Computed values

At the DD-RSH-CAM level, the point defect Li_Hg in tetragonal ordered Hg₀.₂₅Cd₀.₇₅Te (space group I4̄2m) shows a transition level above valence band (0/-1) of 0.04 eV and a transition level below conduction band (0/-1) of 1.43 eV.